## low-density amorphous InGaZnO4 (5.53 g/cm³), In atom (neighbours O at 2.09, 2.12, 2.13, 2.16 and 2.26 Å; H at 2.34 Å; nearest metal Ga at 3.02 Å; 2.34 Å from the defect) at an O vacancy holding one H (charge 0; as H on metal; the missing O was bonded to 2 In, 1 Ga and 1 Zn; nearest metals Ga at 1.8 Å, In at 2.0 Å, In at 2.5 Å, Zn at 2.6 Å and In at 3.2 Å)
r2SCAN meta-GGA results
remark: a learned potential made the glass; this form is never the stable one in HSE06
s-orbital spin population in the atom's PAW sphere: 0.003 electrons
p spin population ρ_p inside the atom's PAW sphere: 0.002 electrons
spin-up minus spin-down d occupation in the atom's PAW sphere: 0.002 electrons

## amorphous indium gallium zinc oxide with an atomic ratio of In:Ga:Zn = 1:2:1, Zn atom (neighbours O at 2.01, 2.04 and 2.13 Å; H at 1.76 Å; nearest metal Ga at 2.69 Å; 1.72 Å from the defect) at an O vacancy holding one H (charge 0; as H on metal; the missing O was bonded to 2 Ga and 1 Zn; nearest metals Zn at 1.7 Å, Ga at 1.9 Å, Ga at 1.9 Å, Ga at 3.1 Å and Zn at 3.3 Å)
r2SCAN meta-GGA results
remark: a learned potential made the glass; it may ionize in a larger cell; this form is never the stable one in HSE06
s-orbital spin population in the atom's PAW sphere: 0.032 electrons
p spin population ρ_p inside the atom's PAW sphere: 0.029 electrons
spin-up minus spin-down d occupation in the atom's PAW sphere: 0.017 electrons

## amorphous InGaO_x (In/Ga = 1/2), O atom (neighbours Ga at 1.88 Å (which has 4 O), Ga at 1.99 Å (4 O), In at 2.21 Å (4 O); 5.85 Å from the defect) at an O vacancy holding one H (charge 0; as H on metal; the missing O was bonded to 4 In; nearest metals In at 2.0 Å, In at 2.3 Å, In at 2.4 Å, Ga at 3.4 Å and Ga at 3.6 Å)
r2SCAN meta-GGA results
remark: a learned potential made the glass; it may ionize in a larger cell; this form is never the stable one in HSE06
s-orbital spin population in the atom's PAW sphere: 0.010 electrons
p spin population ρ_p inside the atom's PAW sphere: 0.017 electrons